Crystal & Case & Functional & Remark & Result \\
\hline
thermal ALD of Ru on Ru(0001) from Ru(cod)(CO)3, then NH3 & doses: 10 Pa for 2 s then 100 Pa for 10 s, with 5 s purges, cod: 1,5-cyclooctadiene & a mean-field microkinetic model on r2SCAN+rVV10//rev-vdW-DF2 (worse than guessing on published processes) & this model missed its lab check; the model has no sink for the precursor's carbon, so any that stays limits growth; no growth of Ru, with solid C favoured; that may be false, as this functional puts deposition too far uphill & net GPC (Ru, 100 °C) 0.00 atoms/nm²; net GPC (Ru, 200 °C) 0.00 atoms/nm²; net GPC (Ru, 300 °C) 0.00 atoms/nm²; net GPC (Ru, 400 °C) 0.00 atoms/nm² \\
thermal ALD of RuSi on Ru/Si-terminated CsCl-type RuSi(110) from Ru(tmm)(CO)3, then SiCl4, then H2 & doses: 10 Pa for 2 s then 100 Pa for 10 s then 100 Pa for 10 s, with 5 s purges, tmm: trimethylenemethane & a mean-field microkinetic model on optB88-vdW//rev-vdW-DF2 (worse than guessing on published processes) & this model missed its lab check; the model has no sink for the precursor's carbon, so any that stays limits growth; some by-products' volatility is assumed; no growth of RuSi; that may be false, as this functional puts deposition too far uphill & net GPC (Ru, 300 °C) 0.018 atoms/nm²; net GPC (Si, 300 °C) 0.027 atoms/nm²; net GPC (Ru, 400 °C) 0.057 atoms/nm²; net GPC (Si, 400 °C) 0.067 atoms/nm² \\